Simulation summary

RbZnP (rubidium zinc phosphide) [P63/mmc] / hybrid DFT (HSE06) / hole mass (harmonic mean over directions): 0.227 m_e
MoCo2Ga [I4/mmm] / DFT (r2SCAN) / density of states within about 0.4 eV of the Fermi level: 0.672 states/eV per atom / spin polarisation near the Fermi level: 33.48 % / largest spin moment on one atom: 0.496 μB
SrCaF4 [P4/mmm], 1 + 1 superlattice / HSE06+BSE / refractive index at 589 nm with excitons: 1.569
Sr2CeZrN4 (strontium cerium zirconium nitride) [P2/c], 2/2 superlattice / hybrid DFT (HSE06) / computed band gap: 1.7 eV
Ni3C (nickel carbide) [P6322] / r2SCAN-L / reflectance at 589 nm: 45.80 % / refractive index at 589 nm: 2.792 / extinction coefficient at 589 nm: 2.496 / refractive index at 193 nm: 1.338 / extinction coefficient at 193 nm: 1.568
Co2Ir2Rh intermetallic [P4/m], 1/1 superlattice / MS-B86bl / net magnetic moment: 0.7 μB/atom
ordered Ba0.5Ca0.5S0.5Te0.5 [P21/m] / DFT (r2SCAN) / density: 4.288 g/cm³ / mean distance to the nearest neighbour: 3.067 Å / lattice constant a: 7.837 Å / lattice constant b: 4.498 Å / lattice constant c: 7.841 Å / β of the conventional cell: 109.2 °
ordered In0.5Ga0.5As0.5Sb0.5 [P2221] / HSE12 / computed band gap: 0.5 eV